barium zirconium titanium oxide (Ba2ZrTiO6) (space group P4mm), started as Cm
functional: MACE-MPA-0 (machine-learned potential)
energy relative to the P4mm structure: 0.00 meV/atom

cubic perovskite PbTiO3, started as Pm-3m
functional: DFT-PBE
energy relative to the P4mm structure: 41.23 meV/atom